{"formula": "SrLaAlO4", "sg": "I4mm", "xc": "r2SCAN+U", "volumetric mass density [g cm⁻³]": 5.94, "decomposition energy (negative if stable) [meV/atom]": -10, "measured": "SrLaAlO4 (tetragonal, I4/mmm): density 5.93 g/cm³"}
{"formula": "filled skutterudite CaFe4P12", "xc": "r2SCAN meta-GGA", "volumetric mass density [g cm⁻³]": 4.48, "decomposition energy (negative if stable) [meV/atom]": 30, "cohesive energy [eV/atom]": 4.08, "density of states at the Fermi level [per eV per atom]": 0.43}
{"formula": "CoZrI5F", "sg": "P1", "xc": "r2SCAN+U", "volumetric mass density [g cm⁻³]": 4.41, "decomposition energy (negative if stable) [meV/atom]": 78}
{"formula": "rhombohedral EuTiN2", "sg": "R-3m, No. 166", "xc": "r2SCAN meta-GGA", "volumetric mass density [g cm⁻³]": 7.73, "decomposition energy (negative if stable) [meV/atom]": 113, "cohesive energy [eV/atom]": 5.65, "density of states at the Fermi level [per eV per atom]": 0.53}
{"formula": "cubic rubidium chloride", "sg": "Pm-3m, No. 221", "xc": "r2SCAN+rVV10", "volumetric mass density [g cm⁻³]": 3.42, "decomposition energy (negative if stable) [meV/atom]": -357, "cohesive energy [eV/atom]": 3.35, "measured": "RbCl (Fm-3m): cohesive energy 639 kJ/mol, or 3.31 eV per atom (heats of formation); RbCl (NaCl type, Fm-3m): density 2.76 g/cm³"}
{"formula": "FeO", "sg": "Ama2", "xc": "r2SCAN+U", "volumetric mass density [g cm⁻³]": 5.91, "decomposition energy (negative if stable) [meV/atom]": 167, "measured": "FeO (Fm-3m): density 5.6 g/cm³ (293 K)"}
{"formula": "tetragonal Sr3CuO2F4", "sg": "P4/mmm, No. 123", "xc": "r2SCAN meta-GGA", "volumetric mass density [g cm⁻³]": 4.87, "decomposition energy (negative if stable) [meV/atom]": 19, "cohesive energy [eV/atom]": 5.15}
{"formula": "hexagonal V4WGaC4", "sg": "P-6m2, No. 187", "case": "no spin", "xc": "r2SCAN meta-GGA", "volumetric mass density [g cm⁻³]": 8.05, "cohesive energy [eV/atom]": 6.51, "density of states at the Fermi level [per eV per atom]": 0.332}
{"formula": "hexagonal NaOH·3H2O", "sg": "P63, No. 173", "xc": "r2SCAN+rVV10", "volumetric mass density [g cm⁻³]": 1.60, "cohesive energy [eV/atom]": 3.57}
{"formula": "Ni6Zn2CN", "sg": "P4/mmm", "xc": "r2SCAN meta-GGA", "volumetric mass density [g cm⁻³]": 8.15, "cohesive energy [eV/atom]": 4.44, "density of states at the Fermi level [per eV per atom]": 0.55}
{"formula": "hexagonal Li2CoSi3", "sg": "P-6m2, No. 187", "xc": "r2SCAN meta-GGA", "volumetric mass density [g cm⁻³]": 3.20, "decomposition energy (negative if stable) [meV/atom]": 165, "cohesive energy [eV/atom]": 3.82, "density of states at the Fermi level [per eV per atom]": 0.20}
{"formula": "Cs2MoO4", "sg": "Fd-3m", "xc": "r2SCAN meta-GGA", "volumetric mass density [g cm⁻³]": 4.49, "decomposition energy (negative if stable) [meV/atom]": 91, "cohesive energy [eV/atom]": 4.82, "measured": "Cs2MoO4 (orthorhombic, Pnma): density 4.38 g/cm³ (298 K)"}